Formula	Symmetry	Method	Remark	Result
TlTe	I4/mcm, tetragonal	PBEsol	without LO-TO splitting	highest Γ-point phonon frequency 144 cm⁻¹
Ti6NbAl5	P2/m, monoclinic	MACE-MPA-0 (machine-learned potential)	-	incompressibility 127 GPa